DFT results

According to r2SCAN+rVV10, an inhibitor layer of 1,3-diisopropylimidazol-2-ylidene (bound by IiPr → C9H15N2* + ½ H2) on Ru(0001) (clean surface) (supercell area 1.57 nm², surface density 0.6 molecules per nm²) has a mean length of the N-Ru bonds to the surface of 2.19 Å, a mean length of the C-Ru bonds to the surface of 2.23 Å, a mean Bader charge of a molecule's largest adsorbed fragment of -0.48 e and a change in the cell's dipole moment from the uninhibited surface (positive if its positive end points outward) of 1.13 e Å.